Calculations on Ga3 Hf3 Pd2 Rh1 (P-6) with r2SCAN yield a mean atoms-in-molecules (AIM) charge on Hf of 1.69 e, a mean atoms-in-molecules (AIM) charge on Rh of -1.77 e, a mean atoms-in-molecules (AIM) charge on Pd of -1.38 e and a mean atoms-in-molecules (AIM) charge on Ga of -0.18 e.

With r2SCAN, we obtain for Bi1 Ga4 In1 (F-43m) a mean atoms-in-molecules (AIM) charge on In of 0.21 e, a mean atoms-in-molecules (AIM) charge on Ga of -0.06 e and a mean atoms-in-molecules (AIM) charge on Bi of 0.04 e.

Calculations on Bi1 O6 Pd1 Sb1 (P-31c) with r2SCAN yield a mean atoms-in-molecules (AIM) charge on Bi of 2.13 e, a mean atoms-in-molecules (AIM) charge on Pd of 1.52 e, a mean atoms-in-molecules (AIM) charge on Sb of 3.02 e and a mean atoms-in-molecules (AIM) charge on O of -1.11 e.

With r2SCAN+U, we obtain for KSrNpO4 (I4mm) a mean atoms-in-molecules (AIM) charge on K of 0.84 e, a mean atoms-in-molecules (AIM) charge on Sr of 1.64 e, a mean atoms-in-molecules (AIM) charge on Np of 2.63 e and a mean atoms-in-molecules (AIM) charge on O of -1.28 e.

With r2SCAN+U, we obtain for F6 Ru1 Ti1 (R-3) a mean atoms-in-molecules (AIM) charge on Ti of 2.51 e, a mean atoms-in-molecules (AIM) charge on Ru of 1.54 e and a mean atoms-in-molecules (AIM) charge on F of -0.67 e.

With r2SCAN, we obtain for Cu1 Mn3 S8 Sn2 (R3m) a mean atoms-in-molecules (AIM) charge on Cu of 0.62 e, a mean atoms-in-molecules (AIM) charge on Mn of 1.30 e, a mean atoms-in-molecules (AIM) charge on Sn of 1.60 e and a mean atoms-in-molecules (AIM) charge on S of -0.97 e.

Calculations on TbNi2Ge2 (I4/mmm) with r2SCAN yield a mean atoms-in-molecules (AIM) charge on Tb of 1.64 e, a mean atoms-in-molecules (AIM) charge on Ni of -0.35 e and a mean atoms-in-molecules (AIM) charge on Ge of -0.47 e.

Calculations on Al1 Pt5 Sb1 (P4/mmm) with r2SCAN yield a mean atoms-in-molecules (AIM) charge on Pt of -0.62 e, a mean atoms-in-molecules (AIM) charge on Al of 2.20 e and a mean atoms-in-molecules (AIM) charge on Sb of 0.88 e.